Calculated properties

ωB97M-V/C-PCM//B3LYP-D4 run on the aqueous cleavage of the Si-O bond of SiF3-OAs(OH)2 (a cluster model of arsenic-doped oxide) by HF, 3 further explicit waters, etchant at 1 mol/L, associative path (remark: this method missed its lab check; in ωB97M-V/SMD it lies below a neighboring minimum, so is no barrier from that side) finished: free energy of the third activated complex (H transfer) relative to the sum of the individual reactant free energies at 25 °C = 8.6 kJ/mol, G(TS4) − G(separated reactants) for H transfer at 25 °C = 15.3 kJ/mol
r²SCAN-D4/SMD//B3LYP-D4 run on Sn–O bond-breaking reaction of HF with the Sn(OH)₃-OSn(OH)₂CH₃ cluster (Sn-oxo photoresist model) in water, 3 additional explicit water molecules, 1 M etchant, pathway in which the metal first binds the incoming group (remark: this method missed its lab check; in ωB97M-V/SMD it lies below a neighboring minimum, so is no barrier from that side; includes the metal's uptake of water; the metal may hold too few waters; forms with a further bridge, which can be much lower, were left out) finished: G(TS3, Sn-O breaking) − ΣG(isolated reactants) at 25 °C = -46.6 kJ/mol
ωB97M-V/C-PCM//B3LYP-D4 run on the aqueous cleavage of the Si-O bond of Si(OH)F2-OSiH3 (a cluster model of SiO2) by HF with acetic acid, 3 further explicit waters, etchant at 1 mol/L, its parts already together, associative path (remark: this method missed its lab check; no saddle was found, so a constrained structure stands in for it; in ωB97M-V/SMD it lies below a neighboring minimum, so is no barrier from that side) finished: G(TS3, Si-O breaking) − ΣG(isolated reactants) at 25 °C = 31.5 kJ/mol
LC-ωPBE-D3(BJ)/SMD//B3LYP-D4 run on aqueous cleavage of the Si-N bond of Si(SiH3)(NH2)2-NHSiH3 (a cluster model of silicon-rich nitride) by water, associative mechanism, in pure water, 3 extra water molecules treated explicitly (remark: this method missed its lab check; in ωB97M-V/SMD it lies below a neighboring minimum, so is no barrier from that side) finished: free energy of the third activated complex (H transfer) relative to the sum of the individual reactant free energies at 25 °C = 21.8 kJ/mol